Calculated properties

compound & symmetry & theory & bulk modulus B$_{0}$ [GPa] & lab value \\
\hline
triclinic Rb$_{3}$Ag$_{2}$AuC$_{6}$N$_{6}$ & P$\bar{1}$, triclinic & PET-OMat-S (machine-learned potential) & 10 & - \\
Fe3Co2Ni & P-3m1 & SevenNet-l3i5 (machine-learned potential) & 85 & - \\
monoclinic Sc$_{3}$Al$_{2}$GaN$_{6}$ & C2/m, monoclinic & MACE-MPA-0 (machine-learned potential) & 207 & - \\
monoclinic IrCoSi$_{2}$ & P2$_{1}$, monoclinic & PET-OMat-S (machine-learned potential) & 234 & - \\
GaAs & - & DFT (PBEsol) & 69 & bulk modulus 75.3 GPa (298 K, adiabatic) \\
Al2Ga3BN6 & P3m1 & PET-OMat-S (machine-learned potential) & 195 & - \\
monoclinic W$_{2}$MoS$_{3}$Se$_{3}$ & Cm, monoclinic & SevenNet-0+D3(BJ) (machine-learned potential) & 59 & - \\
Mg6SnZnO8 & C2/m & MACE-MPA-0 (machine-learned potential) & 139 & - \\
orthorhombic In$_{3}$P$_{2}$Sb & C222$_{1}$, orthorhombic & PET-MAD-S 1.6 (machine-learned potential) & 57 & - \\
S1 Se1 Te1 Zn3 & P3m1, trigonal & PET-OMat-S (machine-learned potential) & 53 & - \\
Hf2ZrSSe5 & Cm & r2SCAN+D3(BJ) & 35 & - \\
trigonal In$_{6}$AsSb$_{5}$ & P3m1, trigonal & PET-MAD-S 1.6 (machine-learned potential) & 45 & - \\
W3MoS6O2 & Cm & PET-MAD-S 1.6+D3(BJ) (machine-learned potential) & 58 & - \\
cubic CsRb$_{3}$F$_{4}$ & Pm$\bar{3}$m, cubic & r2SCAN meta-GGA & 29 & - \\
orthorhombic Ba$_{2}$PbAs$_{2}$ & Cmc2$_{1}$, orthorhombic & MACE-MPA-0 (machine-learned potential) & 31 & - \\
trigonal CdZnO$_{2}$ & P3m1, trigonal & DFT (PBEsol) & 117 & - \\
triclinic Hf$_{3}$WO$_{8}$ & P1, triclinic & SevenNet-0 (machine-learned potential) & 155 & - \\
Co9Cu & Amm2 & MACE-MPA-0 (machine-learned potential) & 186 & - \\
Ga5P2As3 & Imm2 & DFT (PBEsol) & 76 & - \\
rhombohedral Ga$_{2}$AlInO$_{6}$ & R3, rhombohedral & SevenNet-0 (machine-learned potential) & 185 & - \\
rhombohedral Rb$_{2}$SBr$_{3}$I$_{3}$ & R3m, rhombohedral & PET-MAD-S 1.6 (machine-learned potential) & 12 & - \\
rhombohedral Mg$_{3}$SeO$_{6}$ & R$\bar{3}$, rhombohedral & MACE-MPA-0 (machine-learned potential) & 133 & - \\
tetragonal YScN$_{2}$ & P4/mmm, tetragonal & DFT (PBE) & 174 & - \\
Al2PAs & R3m & PET-OMat-S (machine-learned potential) & 74 & - \\
monoclinic AuCuO$_{4}$F$_{2}$ & C2, monoclinic & PBE+D3(BJ) & 32 & - \\
hexagonal Ta$_{3}$NbV$_{2}$N$_{6}$ & P$\bar{6}$, hexagonal & PET-OMat-S (machine-learned potential) & 294 & - \\
orthorhombic Ga$_{5}$P$_{4}$As & Imm2, orthorhombic & MACE-MPA-0 (machine-learned potential) & 79 & - \\
cubic NiIr$_{3}$ & Pm$\bar{3}$m, cubic & MACE-MPA-0 (machine-learned potential) & 341 & - \\
BaSrZrTiO6 & F-43m & DFT (PBEsol) & 173 & - \\
orthorhombic RuAsP & Pmn2$_{1}$, orthorhombic & MACE-MPA-0 (machine-learned potential) & 181 & - \\
rhombohedral ScSbSe$_{2}$Te & R3m, rhombohedral & MACE-MPA-0+D3(BJ) (machine-learned potential) & 34 & - \\
GaAl5P2As4 & Cm & MACE-MPA-0+D3(BJ) (machine-learned potential) & 91 & - \\